Computed values

| Formula | Space group | Theory | Single-axis r.m.s. atomic displacement √⟨u²⟩ of Ba at T = 298 K (r2SCAN with van der Waals correction) [Å] |
|---|---|---|---|
| Ba$_3$PCl$_3$ | Pm$\bar{3}$m, No. 221 | r²SCAN+rVV10, harmonic | 0.115 |